crystal  symmetry  case  theory  remark  result
bixbyite In2O3  -  Mg_In-Mg_In pair, charge -1, spin 1/2, on the In site with 6 O at a mean 2.18 Å and the In site with 6 O at a mean 2.19 Å, about C1 symmetry, nucleus: Mg with 6 O at 2.10 to 2.18 Å, part of the defect, 2.1 Å from the atom with the most spin  r2SCAN on HSE06 geometries  this charge is never the stable one; the sign means little, as η is near 1  ²⁵Mg NQCC 4.38 MHz
hydroxylated monoclinic HfO2 (001) with a bridging OH density of 7.6 nm⁻²  -  reaction O-H* + O-Zr(NMe2)3* → (O)2Zr(NMe2)2* + HNMe2 (later ligand exchange; following O-H* + Zr(NMe2)4 → O-Zr(NMe2)3* + HNMe2; the grafted Zr is bonded to two O and one OH of the surface), simulation box cross-sectional area: 1.06 nm2  r2SCAN+rVV10  not checked against measurements  E(separated products) − E(initial state) 0.53 eV; ΔEr to the adsorbed state, before desorption -0.73 eV; energy change on desorption of the product molecule (adsorbed → gas) 1.26 eV
tetragonal (P42/nmc) ZrO2 with Sc on 12.5% of the cation sites and compensating vacancies on 3.12% of the O sites  -  clamped to the polar phase's (001) plane at +2% biaxial strain, in its own lowest orientation, one quasi-random Zr28Sc4O62 cell  r2SCAN+rVV10  the tetragonal cell is distorted, and is tetragonal only on average  mean Z* of Sc 3.81 e; mean Z* of Zr 5.17 e; mean Z* of O -2.58 e
clean (100)-oriented TiN surface  -  O atom (in CO; bonded to C) of the adsorbed product of the step CCTBA → CO* + C11H10Co2O5* (CCTBA dissociates at its Co-C bond), coverage 0.86 × 10¹⁴ cm⁻²  r2SCAN ΔSCF on r2SCAN+rVV10 geometries  its lab check passed, but had no case like this; the product may have lower forms  binding energy of the O 1s photoemission line (zero at the Fermi level, calibrated using one measured line) 533.26 eV
monoclinic ZrO2  -  S_O, charge +1, spin 1/2, on the O site with 3 Zr at a mean 2.09 Å, about C1 symmetry, nucleus: O with 3 Zr at 2.08 to 2.16 Å, 2.6 Å from the atom with the most spin  PBEsol on HSE06 geometries  this charge is never the stable one  ¹⁷O isotropic hyperfine coupling constant -4.60 MHz; electron–nuclear dipolar coupling constant T for ¹⁷O (A∥ = A_iso + 2T) -5.17 MHz; ¹⁷O quadrupole coupling constant -1.06 MHz; local spin population from Voronoi analysis 0.033 electrons
HfB2  P6/mmm  Ti migration by the vacancy mechanism, on Hf's site, paired with a vacancy of Hf  PBEsol on r2SCAN geometries  the same calculation in r2SCAN missed its lab check; may not be converged with the cell's size  activation energy of diffusion at a fixed vacancy concentration 6.41 eV
gaseous Co(CO)(NO)(py)  -  name: carbonyl(nitrosyl)(pyridine)cobalt  G0W0@ωB97X-D3(BJ)//ωB97X-D3(BJ)  not checked against measurements; spin-contaminated  BE of occupied level 37 (levels counted from the highest, degeneracies grouped) 26.3 eV; BE of occupied level 38 (levels counted from the highest, degeneracies grouped) 30.3 eV; BE of occupied level 39 (levels counted from the highest, degeneracies grouped) 33.1 eV; BE of occupied level 40 (levels counted from the highest, degeneracies grouped) 34.0 eV
β-Si3N4(0001) (OH: 6.0 nm⁻², NH: 6.0 nm⁻²)  -  etch step (*N)2SiF2 + HF(g) + H2O(g) → (*N)SiF3 + *NH + H2O(g) (HF breaking the Si-N back bond, with H2O as the proton's relay; once the site has reacted with 1 HF; the site also has a dative bond to *NH2), simulation box with 1.50 nm² in-plane area  HSE06-D3(BJ)//r2SCAN+rVV10  not checked against measurements; the surface is metastable, as it has a lower form  coadsorption energy E_coads of both reactant molecules (negative = bound) -1.40 eV; ΔE (separated reactants → separated products) -0.68 eV; reaction energy ΔEr (free reactants to adsorbed products, desorption excluded) -1.14 eV
substrate-free TiO2 film (tetragonal rutile, P42/mnm) with (110) orientation and 4 layers of cations  -  1 O per face swapped for 2 Cl each, both faces, 2×1 cell of area 38 Å²  one-shot HSE06 on r2SCAN+rVV10 orbitals and geometries  not checked against measurements; one-shot gaps come out too wide in this compound; the k-mesh can miss a band edge  EA (average of both surfaces) 4.96 eV; calculated VBM–CBM gap (counting any surface states) 4.03 eV
a-In-Zn-O (cation ratio In:Zn = 1:5)  -  O atom (bonded to 4 Zn; 3.68 Å from the defect) at interstitial H (charge +1; as a hydroxyl; nearest metals In at 2.5 Å, Zn at 2.5 Å, Zn at 2.6 Å, Zn at 2.8 Å and Zn at 2.8 Å)  LAK on r2SCAN geometries  such values missed their lab check; a learned potential made the glass; includes a lasting rearrangement of the glass  ¹⁷O quadrupolar coupling constant C_Q 3.17 MHz
the reaction Ru(acac)2(CO)2* → Ru(acac)2(CO)* + CO* on Ru(10-15) precovered with 4.1 CH3 per nm²  -  1.69 nm² cell, acac: acetylacetonate  harmonic transition-state theory on optB88-vdW//rev-vdW-DF2  the same calculation in rev-vdW-DF2 missed its lab check on clean surfaces' barriers; any barrier to entering the layer is left out; may be too fast, as any rise to the separated fragments isn't counted  log10(sr) at 300 °C, with sr the reactive sticking coefficient without blocking by the layer 0.0
Zn+Hf co-substituted rocksalt Al0.67Sc0.33N (cation-site fractions: 4.17% Zn, 4.17% Hf)  -  no applied stress, one SQS realization with cell contents Al28Sc16Hf2Zn2N48  HSE06 on r2SCAN+rVV10 geometries  not checked against measurements  valence-band-edge shift from the wurtzite phase, referenced to the anions 0.77 eV; conduction band minimum relative to that of the wurtzite phase, anion-aligned -0.83 eV
wurtzite GaN  -  Be_Ga-Ca_Ga pair, lowest formation energy configuration for each q  DFT (r2SCAN)  the pair may not be bound; not checked against measurements  lowest principal value of the defect elastic dipole, q = -2, Fermi energy at the valence-band maximum (expansion positive) 4.4 eV; P2 (principal elastic dipole components ordered P1 ≤ P2 ≤ P3, positive = expansive), q = -2, EF = E_VBM 6.0 eV; highest principal component of the elastic dipole tensor, P_max (charge state -2, Fermi level at the valence band maximum, positive for expansion of the host) 6.1 eV
Si-site W at the coincidence heterointerface of CoSi2(111) (Si termination) with Ru(0001)  -  solute on the most open Si site, interfacial coverage 1 atom / 0.86 nm², surface cells matched 7:13, rotation 5.2°, Ru strained 2% and 2%  DFT (r2SCAN)  not checked against measurements; an idealized interface, with no sites tried inside the Ru  solute binding energy relative to a substitutional site in bulk CoSi2, negative if bound 0.00 eV
Co adatom on free-standing 1T-phase PtSe2 monolayer with a single Pt monovacancy  -  -  HSE06+rVV10 on r2SCAN+rVV10 geometries  the same calculation in r2SCAN+rVV10 missed its lab check; the top is a crossing of two electronic states  transition-state energy of through-layer migration, adatom on the pristine layer as reference -0.13 eV
B migration at Ir(100) (toward the bulk)  -  1.7 B atoms/nm², from the lowest-energy site within 2.15 Å below the surface to the lowest-energy site at a depth of 2.15–4.3 Å  BEEF-vdW on rescaled rev-vdW-DF2 geometries  not checked against measurements; the real surface reconstructs, unlike this one; a host atom moved far off its site; the saddle leads to a state with a displaced host atom; not the effective barrier, as the route passes a lower minimum that would trap the atom  energy of the saddle point relative to the starting site, without zero-point energy 1.74 eV
amorphous Ga-Zn oxide (Ga:Zn = 1:1)  -  hydroxyl's H at an O vacancy holding two H (charge +2)  LAK on r2SCAN geometries  such values missed their lab check, which had only other elements; a learned potential made the glass; some sites include a lasting rearrangement of the glass  ²H nuclear quadrupole coupling constant C_Q (mean absolute value, 8 sites) 0.269 MHz; minimum magnitude of the ²H quadrupolar coupling constant C_Q over 8 sites 0.242 MHz; ²H C_Q magnitude (max. of 8 sites) 0.301 MHz; 1σ width of the distribution of ²H quadrupolar coupling (C_Q) magnitudes over 8 sites 0.019 MHz; ²H NQCC magnitude abs(C_Q), averaged over the 3 sites where its O is bonded to 2 Ga 0.273 MHz; ²H NQCC magnitude abs(C_Q), averaged over the 3 sites where its O is bonded to 3 Zn 0.254 MHz
clean Al(111) surface  -  loss peak (mostly the symmetric C-H stretch of CH3 bonded to Si) in the infrared difference spectrum (after less before, reacting groups only, field normal to the surface, 20 cm-1 line width) of the step SiMe3* → SiMe2* + Me* (earlier: SiMe3(NMe2) dissociates at its bond to NMe2), computational cell 1.1 nm² in area  r2SCAN+rVV10  not checked against measurements; the product may have lower forms  loss of infrared intensity per cell, expressed as that of a single line of equal height 10 km/mol
a-Si:H with C_H = 10 at.% (simulation cell: H12Si108)  -  reaction Si-H + CH3OH → Si-OCH3 + H2 of one molecule with one Si-H bond, lowest obtained in a survey of bonds of the same type  r2SCAN on r2SCAN+rVV10 geometries  barely checked against measurements; a learned potential made the glass; some cells of the glass have a lower form; probably about 0.2 eV too low, to judge by coupled cluster on molecules  energy of the activated complex relative to the free gas and the bare glass 1.56 eV
rhombohedral ZnInGaO4  R3m, rhombohedral  Bi_Zn, chemical potentials referenced to the elemental phases  hybrid DFT (HSE06)  not checked against measurements  formation energy E_f of the defect with charge +1 for a Fermi level at the top of the valence band -0.07 eV
cubic Ta  Im-3m, cubic  Be interstitial migration  RPBE on r2SCAN geometries  not checked against measurements  highest saddle-point energy along the Be diffusion path relative to bulk Be 2.67 eV
the aqueous cleavage of the Ga-P bond of Ga(OH)2(H2O)-PH2 (a cluster model of GaP) by HBr  -  3 further explicit waters, etchant at 1 mol/L, its parts already together, a path on which the metal first binds the new group  ωB97M-V/SMD//B3LYP-D4  this method missed its lab check; the vibrations don't confirm a saddle; includes the metal's uptake of water; the metal may hold too few waters  G_rel of the 1st TS (forming Ga–Br bond, 25 °C, zero at separated reactants) -18.6 kJ/mol
zinc-blende GaP  F-43m  Mg on Ga's site, charge -1, atom: P with 3 Ga at 2.32 to 2.33 Å and 1 Mg at 2.46 Å, 2.5 Å from the defect  HSE06 ΔSCF on r2SCAN geometries  such values missed their lab check, which had only other elements; one k-point can split like atoms by about 0.3 eV  ΔBE(P 2p) vs. defect-free bulk -0.83 eV
(10-14) FeCl2  -  reaction Fe* + 2 Cl* + 2 CH4(g) → Fe vacancy + Fe(CH3)2(g) + 2 HCl(g) at a top Fe atom (originally bonded to 5 Cl), periodic surface cell, 1.50 nm² in area  rev-vdW-DF2//r2SCAN+rVV10  r2SCAN+rVV10 missed its lab check on which materials etch; includes a rearrangement of the surface; its electronic state is in doubt; the vacancy's form may be peculiar to r2SCAN+rVV10  overall reaction energy per removed atom 5.59 eV